* Cd2S3SeZn2 [Cm]: DFT-PBEsol (remark: doubtful) direction-averaged optical dielectric constant 6.475, long-wavelength index of refraction (isotropic average) 2.545
* Na4NiPtSe4 [Cm]: DFT-PBEsol (remark: doubtful) direction-averaged optical dielectric constant 8.582, long-wavelength index of refraction (isotropic average) 2.929
* AsF5ORb2 [I4mm]: DFT-PBEsol direction-averaged optical dielectric constant 2.139, long-wavelength index of refraction (isotropic average) 1.463, linear birefringence (e-ray index minus o-ray index) 0.014
* CdMgO6Zn4 [C2/m]: HLE16 direction-averaged optical dielectric constant 3.930, long-wavelength index of refraction (isotropic average) 1.982